MgGa5 (C2/m), (100) surface, 9.1 Å film; MACE-MPA-0 (machine-learned potential); surface energy γ 0.49 J m-2
Ag$_{2}$SnS$_{2}$Te(100) (Cmc2$_{1}$), d$_{slab}$ = 6.1 Å; GAM (remark: doubtful: it includes the strain energy of another functional's geometry); surface energy γ 0.18 J m-2
Y$_{3}$Ir$_{2}$AgIn$_{3}$(10$\bar{1}$0) (P$\bar{6}$2m), d$_{slab}$ = 19.7 Å; PET-OMat-S (machine-learned potential); surface energy γ 1.07 J m-2
InAlO3 (R3c), (11-20) surface, 7.7 Å film; r2SCAN+D3(BJ)-ATM (remark: doubtful: it includes the strain energy of another functional's geometry); surface energy γ 1.68 J m-2
HfMn6Sn6 (P6/mmm), (10-11) surface, 8.2 Å film; PBEsol; surface energy γ 1.42 J m-2
YCo$_{2}$Ga$_{2}$(100) (I4/mmm), d$_{slab}$ = 8.0 Å; LDA (remark: doubtful: it includes the strain energy of another functional's geometry); surface energy γ 1.99 J m-2
AgAuPdSn(11$\bar{2}$0) (P3m1), d$_{slab}$ = 7.7 Å; HSE03 (remark: doubtful: it includes the strain energy of another functional's geometry); surface energy γ 0.65 J m-2
Ca4ZnAl (P4/mmm), (110) surface, 13.0 Å film; r2SCAN; surface energy γ 0.63 J m-2
Ir4Co (R-3m), (0001) surface, 10.8 Å film; PBEsol; surface energy γ 2.73 J m-2
NiCuSn$_{2}$(11$\bar{2}$0) (P$\bar{3}$m1), d$_{slab}$ = 8.0 Å; r2SCAN+rVV10; surface energy γ 1.43 J m-2
Pb2RuBiO6 (P21/c), (001) surface, 12.5 Å film; HSE06 (remark: not the ground state); surface energy γ 0.42 J m-2
TiSe$_{2}$(001) (Fd$\bar{3}$m), d$_{slab}$ = 12.6 Å; optB86b-vdW (remark: doubtful: it includes the strain energy of another functional's geometry); surface energy γ 0.56 J m-2
InAl$_{4}$Sb$_{5}$(100) (I$\bar{4}$m2), d$_{slab}$ = 8.8 Å; PBEsol; surface energy γ 0.58 J m-2
AuGaSe2 (P42/m), (101) surface, 4.4 Å film; LDA (remark: doubtful: it includes the strain energy of another functional's geometry); surface energy γ 0.33 J m-2
Mg$_{2}$HfZr$_{3}$N$_{6}$(010) (C2/m), d$_{slab}$ = 9.5 Å; SevenNet-0 (machine-learned potential); surface energy γ 1.63 J m-2
Sc$_{5}$CoNi$_{4}$(110) (P4/mmm), d$_{slab}$ = 4.4 Å; r2SCAN (remark: doubtful: it includes the strain energy of another functional's geometry); surface energy γ 1.45 J m-2